## Al3Co4Ti in No. 139
PET-OMat-S (machine-learned potential) results
mean atomic volume: 12 A^3/atom

## ordered Cs2Rb0.5K0.5Bi in No. 187
HSE06 hybrid DFT results
mean atomic volume: 55 A^3/atom